At the r2SCAN+rVV10 level, Sc2HfZr2Co2 intermetallic [P1, No. 1] (remark: doubtful: it includes the strain energy of another functional's geometry) shows an enthalpy of formation of -0.15 eV per atom.

At the r2SCAN meta-GGA level, YInAl4N6 [Cm] shows a calculated widest DOS gap near the Fermi level E_F of 2.805 eV and a calculated energy gap between occupied and unoccupied states of 2.805 eV.

At the PET-OMat-S (machine-learned potential) level, CoGaSn [Ima2] shows a compression modulus of 101 GPa.

According to HSE06 hybrid DFT, a (010)-oriented Pb4SnSTe4 surface [Cm, No. 8] (film 6.9 angstroms in thickness) has an ionization energy of 4.50 eV.

At the r2SCAN+SOC level, the (100) surface of IrCuZnGa [I-4m2] (7.6 Å film) shows a DOS within ~0.2 eV of E_F of 0.372 states/eV per atom.

According to r2SCAN meta-GGA, Sn substituting for Ga in Ca2InGaN2 [P4mm] (1 in 4) has a ΔE_sub of 0.68 eV.

At the r2SCAN meta-GGA level, a 2D form of MnNiS4 (manganese nickel sulfide) [C2/m, No. 12] (N = 2 layers) shows a DOS within ~0.2 eV of E_F of 0.139 states/eV per atom and a maximum site-projected spin moment of 3.022 μB.

At the GGA-PBEsol level, fergusonite LuNbO4 [C2/c] shows an enthalpy of formation of -3.25 eV per atom.

At the r2SCAN meta-GGA level, the (0001) face of Li2ZnSi (lithium zinc silicide) [P63/mmc, No. 194] (film 12.2 angstroms in thickness) shows an electron work function of 2.24 eV.

At the r2SCAN meta-GGA level, a neutral Sn vacancy (site 6 of 6) in Sn6Ge9Si [Cm] (32-atom cell) shows a maximum host-atom displacement Δr_max of 2.420 angstrom.

At the r2SCAN meta-GGA level, a V_O^{×} center (site 1 of 3) in SrHfP2O8 [C2/m, No. 12] (36-atom supercell, referenced to the pure elements) shows a formation energy E_f of 4.92 eV.

According to r2SCAN meta-GGA, a V_Ca^{×} center in Ca2Ir4ZnGe3 (calcium iridium zinc germanide) [P-4m2, No. 115] (30-site supercell) has a DOS within ~0.4 eV of E_F of 0.334 states/eV per atom.

At the r2SCAN meta-GGA level, an As_Si center (next to 4 Ir and 1 Si) in La2Ir3RhSi4 (lanthanum iridium rhodium silicide) [C222, No. 21] (site fraction 1/12) shows a ΔE_sub of 0.70 eV.

At the r2SCAN+rVV10 level, a V_S^{×} center (site 1 of 2) in Cd3S2Te [P3m1, No. 156] (24-atom supercell, referenced to the pure elements) shows a formation energy E_f of 3.09 eV.

At the DFT-LDA level, NbTeI3 [P2/c, No. 13] shows a CBM effective mass of 0.84 m_0.

At the r2SCAN meta-GGA level, the (0001) surface of PtPd3Cu3 [R-3] (8.7 Å film) shows an electron work function of 5.23 eV.

At the HSE06 hybrid DFT level, the (001) surface of VMo2 [C2/m] (4.4 Å film) (remark: doubtful: it includes the strain energy of another functional's geometry) shows a surface energy of 3.18 J/m2.

According to GGA-PBEsol, a N_i^{×} center in TiNb3C2N2 [I4/mmm, No. 139] (32-site supercell) has a DOS within ~0.4 eV of E_F of 0.374 states/eV per atom.

According to r2SCAN meta-GGA, Ag4CuS2 [R-3m] (remark: doubtful: the average over energy may be far from the value at the Fermi level itself, and can even change the other way) has a DOS within ~0.2 eV of E_F of 0.348 states/eV per atom.

At the HISS level, the (11-20) face of Sc4GaAlN2 (scandium gallium aluminum nitride) [P-6m2, No. 187] (film 8.0 angstroms in thickness) shows a DOS within ~0.2 eV of E_F of 0.457 states/eV per atom.

At the r2SCAN meta-GGA level, Zr5Ti3Se8 (zirconium titanium selenide) [Cm, No. 8] shows an atomic volume of 19.6 Å³ per atom.

According to rMS-RPBEl, Ti substituting for V in Mg2InVO6 [R3] (1 in 4) has a calculated widest DOS gap near the Fermi level E_F of 2.156 eV and a calculated energy gap between occupied and unoccupied states of 0.000 eV.

At the GGA-PBEsol level, the (100) face of Ta2NiGe (tantalum nickel germanide) [P21/m, No. 11] (film 9.6 angstroms in thickness) shows a surface energy of 2.71 J/m2.

At the r2SCAN meta-GGA level, the (010) face of CeRuSn intermetallic [C2/m, No. 12] (film 7.1 angstroms in thickness) shows a surface energy of 1.22 J/m2.

At the r2SCAN meta-GGA level, a V_Cd^{×} center (site 2 of 2) in CdBiSb (cadmium bismuth antimonide) [P1, No. 1] (36-site supercell) shows a DOS within ~0.4 eV of E_F of 0.355 states/eV per atom.

At the HISS level, a (010)-oriented In3Al2P4As surface [Imm2, No. 44] (film 6.1 angstroms in thickness) shows a conduction band minimum below the vacuum level of 4.75 eV.

According to MS0, CaGeSeO6 [P312] has a CBM effective mass of 0.55 m_0.

According to r2SCAN meta-GGA, a (101) film of CoIn2 (about 8 Å thick, with Fe for the outermost Co) (remark: doubtful: the cells may be in different spin or electronic states, so their differences needn't come from the stated change) has an electron work function of 4.29 eV.

According to SevenNet-0 (machine-learned potential), Sc4In2O [I4/mmm] (remark: doubtful: it relaxed to a cell whose proportions differ from the given one's by over 8%) has a compression modulus of 78 GPa.

At the HSEsol+SOC level, the (110) face of RuIrO4 (ruthenium iridium oxide) [I41md, No. 109] (film 11.2 angstroms in thickness) shows an electron work function of 6.29 eV.

According to GGA-PBEsol, Y3Ru2Ge4 [C2/m] has a frequency of the lowest Γ-point optical mode (negative values denote imaginary frequencies) of 89.16 1/cm.

According to N12, CoHfF6 (cobalt hafnium fluoride) [R-3, No. 148] has a maximum site-projected spin moment of 2.675 μB.